Sr2Zn3Ge in Cm, wavelength: 1000, thickness: 10 by r²SCAN → plasma energy (minimum over polarisation directions) 2.72 eV, ω$_{p}$,mid/ω$_{p}$,max (principal values) 0.84, optical reflectance for 1000 nm light 52 %, plasmonic figure of merit −ε′/ε″ at 1000 nm 0.00, CIE 1976 lightness (L*) 78, a* -2